DFT results

formula  symmetry  case  functional  remark  result
CrFeCoPb  F-43m  -  DFT-r2SCAN  doubtful: the cells may be in different spin or electronic states, so their differences needn't come from the stated change  volume per atom 14.2 Å³ per atom
rhombohedral KOsF₆  R3̄m  -  SevenNet-l3i5 (machine-learned potential)  -  bulk modulus B_0 19 GPa
tetragonal HfZrCO  P4/mmm  on the lattice of HfZrCN  DFT-PBEsol  -  DOS within ~0.2 eV of E_F 0.351 states/eV per atom; average Fermi velocity 7.610 10⁵ m/s
monoclinic LaYPd₂O₅  Pm  -  r2SCAN+D3(BJ)-ATM  -  static dielectric constant 17.3